DFT results

Q: What does ωB97M-V//ωB97X-D3(BJ) give for gaseous PMe2(tBu) (name: (tert-butyl)dimethylphosphine)?
A: The P 3p contribution to the hole orbital after ionisation without geometry relaxation is 66 %, the C 2p contribution to the hole orbital after ionisation without geometry relaxation is 12 %, the P 3s contribution to the hole orbital after ionisation without geometry relaxation is 12 %, the H 1s contribution to the hole orbital after ionisation without geometry relaxation is 8 % and the RMS radius of the orbital vacated by vertical ionization is 1.7 angstrom.